Relaxed structures from a DFT study of one Mn atom on free-standing pristine monolayer h-BN, at 6% biaxial tension

They can include metastable forms and reference structures, such as a clean host or a free molecule. Learned potentials proposed many of the starting structures, and made any amorphous part.

A slab (B36MnN36, net moment 3 μB), relaxed in r2SCAN+rVV10:
73
Lattice="15.8962 0 0 -7.9481 13.7665 0 0 0 14" pbc="T T F"
N 1.354 0.729 5.915
N 3.982 0.749 5.893
N 11.912 0.749 5.893
N 14.54 0.729 5.915
N 6.624 0.752 5.895
N 9.27 0.752 5.895
B 2.653 1.5 5.899
B 5.301 1.516 5.895
B 7.947 1.518 5.896
B 10.593 1.516 5.895
B 13.241 1.5 5.899
N 5.298 3.048 5.899
N 7.947 3.048 5.897
N 10.596 3.048 5.899
N 2.648 3.051 5.911
N 13.246 3.051 5.911
B -1.339 3.839 5.897
B 1.337 3.839 5.898
B 3.976 3.814 5.903
B 6.623 3.813 5.897
B 9.271 3.813 5.897
B 11.918 3.814 5.903
N 3.975 5.345 5.898
N 6.623 5.343 5.898
N 9.271 5.343 5.898
N 11.919 5.345 5.898
N -1.331 5.357 5.891
N 1.329 5.357 5.891
B -2.658 6.117 5.894
B -0.001 6.12 5.891
B 2.655 6.117 5.894
B 5.3 6.109 5.897
B 7.947 6.108 5.898
B 10.594 6.109 5.897
N -2.653 7.641 5.894
N -0.001 7.642 5.893
N 2.65 7.641 5.894
N 5.298 7.637 5.897
N 7.947 7.636 5.898
N 10.596 7.637 5.897
B -3.977 8.403 5.896
B -1.327 8.405 5.894
B 1.325 8.405 5.894
B 3.975 8.403 5.896
B 6.623 8.403 5.898
B 9.271 8.403 5.898
N -3.973 9.928 5.896
N -1.325 9.931 5.894
N 1.323 9.931 5.894
N 3.971 9.928 5.896
N 6.621 9.928 5.9
N 9.273 9.928 5.9
B -5.297 10.691 5.897
B -2.65 10.694 5.895
B -0.001 10.696 5.894
B 2.647 10.694 5.895
B 5.295 10.691 5.897
B 7.947 10.697 5.903
N -5.291 12.215 5.895
N -2.646 12.222 5.895
N -0.001 12.224 5.895
N 2.644 12.222 5.895
N 5.288 12.215 5.895
N 7.947 12.22 5.91
B -6.613 12.981 5.903
B -3.97 12.984 5.894
B -1.325 12.988 5.895
B 1.322 12.988 5.895
B 3.968 12.984 5.894
B 6.61 12.981 5.903
N -0.001 3.092 5.952
B -0.001 1.48 6.1
Mn -0.011 2.384 8.109

A slab (B36MnN36, net moment 3 μB), relaxed in r2SCAN+rVV10:
73
Lattice="15.8962 0 0 -7.9481 13.7665 0 0 0 14" pbc="T T F"
N 1.322 0.764 5.291
N 3.971 0.765 5.302
N 6.621 0.765 5.307
N 9.27 0.764 5.308
N 11.92 0.765 5.307
N 14.569 0.765 5.303
B -0.005 1.531 5.297
B 2.65 1.531 5.297
B 5.297 1.53 5.306
B 7.946 1.529 5.308
B 10.595 1.529 5.308
B 13.243 1.53 5.306
N -0.003 3.058 5.303
N 2.647 3.058 5.302
N 5.296 3.059 5.306
N 7.946 3.059 5.307
N 10.595 3.059 5.307
N 13.244 3.059 5.306
B -1.329 3.824 5.306
B 1.322 3.824 5.305
B 3.973 3.824 5.306
B 6.621 3.824 5.307
B 9.27 3.824 5.308
B 11.919 3.824 5.307
N -1.328 5.353 5.307
N 1.322 5.353 5.307
N 3.972 5.353 5.307
N 6.621 5.353 5.307
N 9.27 5.353 5.308
N 11.919 5.353 5.307
B -2.652 6.118 5.308
B -0.003 6.118 5.308
B 2.647 6.118 5.308
B 5.297 6.118 5.308
B 7.946 6.118 5.308
B 10.595 6.118 5.308
N -2.652 7.648 5.308
N -0.003 7.647 5.308
N 2.647 7.647 5.308
N 5.296 7.648 5.308
N 7.946 7.647 5.307
N 10.595 7.647 5.307
B -3.977 8.412 5.308
B -1.327 8.412 5.308
B 1.322 8.412 5.308
B 3.972 8.412 5.308
B 6.621 8.412 5.308
B 9.27 8.412 5.307
N -3.977 9.942 5.307
N -1.328 9.942 5.308
N 1.322 9.942 5.308
N 3.972 9.942 5.308
N 6.621 9.942 5.307
N 9.27 9.942 5.306
B -5.301 10.705 5.306
B -2.652 10.707 5.308
B -0.003 10.707 5.308
B 2.647 10.707 5.308
B 5.296 10.707 5.307
B 7.946 10.706 5.306
N -5.302 12.236 5.303
N -2.652 12.237 5.307
N -0.003 12.237 5.308
N 2.647 12.237 5.308
N 5.297 12.237 5.307
N 7.946 12.236 5.303
B -6.626 12.998 5.297
B -3.976 13.001 5.305
B -1.327 13.001 5.308
B 1.322 13.001 5.308
B 3.971 13.001 5.307
B 6.621 13.001 5.305
Mn 1.416 0.807 8.709

A slab (B36MnN36, net moment 3 μB), relaxed in r2SCAN+rVV10:
73
Lattice="15.8962 0 0 -7.9481 13.7665 0 0 0 14" pbc="T T F"
N 1.36 0.744 5.95
N 3.987 0.762 5.89
N 6.626 0.765 5.893
N 9.267 0.765 5.893
N 11.906 0.763 5.892
N 14.533 0.752 5.912
B 2.676 1.529 5.896
B 5.309 1.531 5.893
B 7.948 1.531 5.894
B 10.59 1.53 5.893
B 13.231 1.525 5.899
N -0.008 3.099 5.912
N 2.65 3.058 5.91
N 5.3 3.06 5.897
N 7.946 3.06 5.895
N 10.592 3.06 5.896
N 13.239 3.063 5.905
B -1.329 3.84 5.899
B 1.309 3.838 5.897
B 3.974 3.826 5.902
B 6.624 3.826 5.897
B 9.272 3.825 5.896
B 11.921 3.824 5.899
N -1.331 5.367 5.892
N 1.323 5.364 5.891
N 3.972 5.355 5.898
N 6.622 5.355 5.897
N 9.27 5.355 5.896
N 11.918 5.357 5.896
B -2.654 6.124 5.893
B -0.005 6.127 5.891
B 2.646 6.123 5.894
B 5.297 6.119 5.897
B 7.947 6.119 5.897
B 10.596 6.118 5.896
N 5.297 7.649 5.896
N 7.946 7.648 5.897
N 10.595 7.648 5.895
N -2.653 7.652 5.893
N -0.003 7.654 5.892
N 2.647 7.651 5.894
B -3.976 8.411 5.894
B -1.328 8.415 5.893
B 1.321 8.416 5.893
B 3.971 8.414 5.895
B 6.621 8.413 5.897
B 9.271 8.411 5.896
N -3.974 9.94 5.893
N -1.327 9.944 5.893
N 1.321 9.944 5.893
N 3.97 9.942 5.894
N 6.621 9.942 5.898
N 9.272 9.94 5.897
B -5.296 10.697 5.893
B -2.649 10.705 5.892
B -0.002 10.708 5.892
B 2.645 10.708 5.893
B 5.293 10.707 5.894
B 7.946 10.705 5.902
N -5.29 12.226 5.89
N -2.647 12.235 5.892
N -0.003 12.237 5.893
N 2.642 12.236 5.892
N 5.288 12.233 5.891
N 7.949 12.237 5.91
B -6.61 12.978 5.896
B -3.965 12.996 5.891
B -1.323 13.002 5.892
B 1.321 13.002 5.893
B 3.964 13.001 5.891
B 6.603 13.007 5.897
B -0.035 1.55 6.097
Mn 0.75 1.088 8.11

A slab (B36MnN36, net moment 1 μB), relaxed in r2SCAN+rVV10:
73
Lattice="15.8962 0 0 -7.9481 13.7665 0 0 0 14" pbc="T T F"
N 11.871 5.43 6.444
B -2.692 6.201 6.447
B -5.22 10.603 6.445
N -5.161 12.086 6.437
N 4.046 0.703 6.486
N 6.651 0.741 6.482
N 9.271 0.766 6.493
B 5.326 1.493 6.487
B 7.949 1.521 6.484
B 10.566 1.554 6.515
N 5.28 3.023 6.5
N 7.923 3.045 6.483
N 10.547 3.093 6.485
N 13.125 3.249 6.534
B 3.935 3.779 6.521
B 6.596 3.794 6.488
B 9.236 3.825 6.476
B 11.838 3.931 6.467
N 3.951 5.323 6.501
N 6.599 5.318 6.484
N 9.243 5.347 6.466
N 1.32 5.4 6.5
N -1.378 5.493 6.462
B 2.649 6.121 6.491
B 5.28 6.073 6.487
B 7.927 6.082 6.472
B 10.564 6.135 6.453
B -0.009 6.182 6.479
N 2.658 7.644 6.482
N 5.291 7.6 6.479
N 7.944 7.596 6.468
N 10.599 7.632 6.454
N -2.647 7.687 6.452
N 0.017 7.685 6.471
B 6.624 8.34 6.472
B 9.287 8.346 6.458
B -3.959 8.4 6.453
B -1.304 8.435 6.463
B 1.35 8.426 6.478
B 3.981 8.377 6.481
N 9.325 9.838 6.457
N -3.918 9.893 6.453
N -1.281 9.943 6.467
N 3.989 9.901 6.483
N 6.643 9.851 6.473
N 1.362 9.95 6.483
B 8.012 10.54 6.476
B 5.309 10.618 6.477
B -2.595 10.682 6.461
B 0.044 10.711 6.479
B 2.685 10.704 6.492
N 8.044 12.026 6.494
N 5.324 12.142 6.513
N -2.576 12.198 6.466
N 0.047 12.231 6.485
N 2.693 12.245 6.515
B -6.407 12.839 6.472
B -3.882 12.935 6.462
B -1.273 12.985 6.477
B 1.356 13.009 6.5
N 1.556 0.494 6.598
N 11.884 0.814 6.606
B 2.692 1.416 6.557
N 2.606 3.02 6.568
B 1.296 3.889 6.585
B -1.437 4.031 6.553
B 6.698 12.643 6.616
B 4 13.026 6.563
N -0.112 3.349 6.707
B 13.066 1.764 6.848
B -0.447 2.089 7.243
N 14.279 1.381 7.47
Mn -0.122 0.236 7.563

A slab (B36MnN36, net moment 3 μB), relaxed in r2SCAN+rVV10:
73
Lattice="15.8962 0 0 -7.9481 13.7665 0 0 0 14" pbc="T T F"
N 1.37 0.744 5.914
N 14.543 0.736 5.948
N 3.997 0.755 5.895
N 6.636 0.757 5.896
N 9.277 0.757 5.895
N 11.915 0.754 5.892
B 2.672 1.517 5.902
B 5.313 1.522 5.896
B 7.954 1.523 5.896
B 10.594 1.524 5.895
B 13.226 1.521 5.897
N 13.253 3.05 5.912
N 0.015 3.091 5.914
N 2.663 3.055 5.909
N 5.31 3.052 5.899
N 7.957 3.052 5.898
N 10.603 3.052 5.9
B -1.302 3.83 5.9
B 1.335 3.832 5.902
B 3.982 3.816 5.903
B 6.631 3.817 5.898
B 9.279 3.818 5.899
B 11.928 3.819 5.905
N 3.985 5.349 5.899
N 6.633 5.347 5.899
N 9.281 5.347 5.899
N 11.93 5.347 5.9
N -1.316 5.356 5.893
N 1.338 5.36 5.895
B -2.64 6.115 5.896
B 0.012 6.119 5.894
B 2.661 6.116 5.896
B 5.307 6.11 5.898
B 7.956 6.111 5.899
B 10.606 6.112 5.899
N -2.641 7.643 5.896
N 0.01 7.646 5.895
N 2.659 7.644 5.896
N 5.308 7.64 5.898
N 7.957 7.64 5.899
N 10.606 7.641 5.898
B -3.965 8.406 5.897
B -1.315 8.408 5.895
B 1.334 8.407 5.895
B 3.982 8.403 5.896
B 6.632 8.403 5.899
B 9.281 8.405 5.899
N -3.963 9.934 5.896
N -1.315 9.936 5.895
N 1.333 9.936 5.895
N 3.98 9.932 5.895
N 6.631 9.933 5.9
N 9.282 9.935 5.9
B -5.286 10.699 5.896
B -2.638 10.7 5.895
B 0.009 10.7 5.895
B 2.656 10.697 5.895
B 5.302 10.689 5.895
B 7.957 10.697 5.905
N -5.281 12.225 5.893
N -2.635 12.228 5.895
N 0.009 12.229 5.895
N 2.654 12.227 5.894
N 5.297 12.218 5.892
N 7.954 12.229 5.912
B -6.596 13 5.9
B -3.957 12.994 5.894
B -1.314 12.995 5.895
B 1.329 12.994 5.895
B 3.972 12.988 5.892
B 6.616 12.97 5.896
B 0.041 1.541 6.099
Mn 15.148 1.08 8.108

A slab (B36MnN36, net moment 3 μB), relaxed in r2SCAN+rVV10:
73
Lattice="15.8962 0 0 -7.9481 13.7665 0 0 0 14" pbc="T T F"
Mn 7.67 13.516 5.272
N 1.317 0.783 8.724
N 3.966 0.784 8.718
N 6.615 0.784 8.717
N 9.265 0.784 8.717
N 11.914 0.784 8.719
N 14.563 0.784 8.727
B -0.007 1.55 8.723
B 2.643 1.549 8.719
B 5.291 1.549 8.717
B 7.94 1.548 8.717
B 10.589 1.549 8.717
B 13.237 1.549 8.721
N -0.008 3.078 8.72
N 2.642 3.078 8.718
N 5.291 3.078 8.717
N 7.94 3.078 8.717
N 10.589 3.078 8.718
N 13.239 3.078 8.719
B -1.333 3.843 8.718
B 1.317 3.843 8.718
B 3.966 3.843 8.717
B 6.616 3.843 8.717
B 9.265 3.843 8.717
B 11.914 3.843 8.718
N -1.333 5.372 8.718
N 1.317 5.372 8.717
N 3.966 5.372 8.717
N 6.616 5.372 8.717
N 9.265 5.372 8.718
N 11.914 5.372 8.718
B -2.658 6.137 8.717
B -0.008 6.137 8.717
B 2.642 6.137 8.717
B 5.291 6.137 8.717
B 7.94 6.137 8.717
B 10.589 6.137 8.717
N -2.657 7.667 8.717
N -0.008 7.667 8.717
N 2.642 7.667 8.717
N 5.291 7.667 8.717
N 7.94 7.667 8.718
N 10.589 7.667 8.718
B -3.982 8.431 8.717
B -1.333 8.432 8.717
B 1.317 8.432 8.717
B 3.966 8.431 8.717
B 6.616 8.431 8.718
B 9.265 8.431 8.718
N -3.982 9.961 8.718
N -1.333 9.961 8.717
N 1.317 9.961 8.717
N 3.966 9.961 8.717
N 6.616 9.961 8.719
N 9.265 9.961 8.719
B -5.307 10.726 8.718
B -2.657 10.726 8.717
B -0.008 10.726 8.717
B 2.642 10.726 8.717
B 5.291 10.725 8.719
B 7.94 10.724 8.722
N -5.307 12.256 8.72
N -2.658 12.256 8.717
N -0.008 12.256 8.717
N 2.642 12.256 8.717
N 5.291 12.256 8.722
N 7.94 12.255 8.728
B -6.63 13.02 8.724
B -3.982 13.021 8.718
B -1.333 13.021 8.717
B 1.317 13.021 8.717
B 3.966 13.021 8.718
B 6.614 13.02 8.725
